First-principles data

La3Ag2Zn2 [Immm, orthorhombic]
functional: r2SCAN meta-GGA
number of electrons in occupied 3d states per Zn atom: 9.9
E_F-referenced center of mass of the occupied Zn 3d partial DOS: -7.36 eV

TmCoC2 [Amm2, orthorhombic]
functional: r2SCAN meta-GGA
average atomic basin volume of thulium from Bader analysis: 13.0 Å^3
average atomic basin volume of cobalt from Bader analysis: 12.0 Å^3
average atomic basin volume of carbon from Bader analysis: 10.3 Å^3